We ran TM on a Ni2AgCuIn2(11-20) slab (P3m1) (4.3 Å film) and found that its workfunction is 4.18 eV.
We ran r2SCAN on CaSc2Pt3 (P4/mmm) and found that its a is 3.316 Å, its lattice constant c is 10.28 Å, its calculated density is 10.50 g/cm³, its ⟨d_NN⟩ is 2.832 Å and its shortest interatomic distance is 2.753 Å.
When FeCo4Al5 (P4/mmm) is calculated with SevenNet-0 (machine-learned potential), the wavenumber of the lowest-lying optical phonon at the Brillouin zone centre (negative if imaginary) is 94.01 cm-1.
We ran HSE06 on a Sc2Zr2Ag(110) slab (I4/mmm) (4.5 Å film) (remark: doubtful: it includes the strain energy of another functional's geometry) and found that its specific surface energy is 1.17 J m-2.